Computed values

Na2NiCrF7 in Imma, neutral Ni-on-Cr antisite, 44-atom cell by DFT (r2SCAN) (remark: not the ground state) -> average outward breathing displacement of the defect's nearest neighbours 0.059 Å, largest atomic shift in the host crystal 0.151 Å
Hf2CN in R3m, #160, neutral nitrogen monovacancy, 28-atom supercell by DFT (r2SCAN) -> average outward breathing displacement of the defect's nearest neighbours 0.024 Å, largest atomic shift in the host crystal 0.067 Å
Rh4CuAl3 in R-3m, #166, neutral copper monovacancy, 32-atom supercell by DFT (r2SCAN) -> average outward breathing displacement of the defect's nearest neighbours -0.017 Å, largest atomic shift in the host crystal 0.023 Å
Sn3Ge3Se5Te in P3m1, neutral Ge-on-Sn antisite (site 2 of 3), 36-atom cell by DFT (PBEsol) -> average outward breathing displacement of the defect's nearest neighbours -0.103 Å, largest atomic shift in the host crystal 0.130 Å
In3Ga4P4As3 in R3m, neutral In-on-As antisite (next to 1 Ga and 3 In), 42-atom cell by DFT (r2SCAN) -> average outward breathing displacement of the defect's nearest neighbours 0.111 Å, largest atomic shift in the host crystal 0.264 Å
Ta2W2Se5Te3 in P1, neutral W vacancy (next to 3 Se and 3 Te), 24-atom cell by r2SCAN+rVV10 -> average outward breathing displacement of the defect's nearest neighbours 0.043 Å, largest atomic shift in the host crystal 0.324 Å
Nb14WZn in P4/mmm, #123, neutral niobium monovacancy (site 3 of 5), 32-atom supercell by DFT (r2SCAN) -> average outward breathing displacement of the defect's nearest neighbours -0.134 Å, largest atomic shift in the host crystal 0.146 Å
C15 CaRh2, neutral rhodium monovacancy, 24-atom supercell by DFT (r2SCAN) -> average outward breathing displacement of the defect's nearest neighbours 0.041 Å, largest atomic shift in the host crystal 0.078 Å
hexagonal LiCdBO3, neutral cadmium monovacancy, 36-atom supercell by DFT (r2SCAN) -> average outward breathing displacement of the defect's nearest neighbours 0.197 Å, largest atomic shift in the host crystal 0.222 Å
WRh2Al in P4/mmm, #123, neutral antisite rhodium on the aluminum sublattice, 32-atom supercell by DFT (r2SCAN) -> average outward breathing displacement of the defect's nearest neighbours 0.008 Å, largest atomic shift in the host crystal 0.110 Å
Mn2FeGa in P4/mmm, neutral Mn vacancy, 32-atom cell by DFT (PBEsol) -> average outward breathing displacement of the defect's nearest neighbours -0.029 Å, largest atomic shift in the host crystal 0.135 Å
MnCo3Ga2 in Cmmm, #65, neutral cobalt monovacancy (14-fold site), 24-atom supercell by DFT (r2SCAN) -> average outward breathing displacement of the defect's nearest neighbours -0.002 Å, largest atomic shift in the host crystal 0.040 Å
HfPt2S3Se3 in P3m1, #156, neutral sulfur monovacancy (site 1 of 3), 36-atom supercell by r2SCAN+D3(BJ) -> average outward breathing displacement of the defect's nearest neighbours 0.021 Å, largest atomic shift in the host crystal 0.052 Å
TaWS2Se2 in R3m, #160, neutral sulfur monovacancy (next to 3 W), 24-atom supercell by r2SCAN+rVV10 -> average outward breathing displacement of the defect's nearest neighbours -0.033 Å, largest atomic shift in the host crystal 0.062 Å
Pd3Ag2S in P4132, neutral Pd-on-S antisite, 24-atom cell by DFT (r2SCAN) -> average outward breathing displacement of the defect's nearest neighbours 0.210 Å, largest atomic shift in the host crystal 0.414 Å
Ru2RhAl3 in P4/mmm, neutral Al vacancy (next to 4 Rh and 4 Ru), 24-atom cell by DFT (r2SCAN) -> average outward breathing displacement of the defect's nearest neighbours -0.043 Å, largest atomic shift in the host crystal 0.093 Å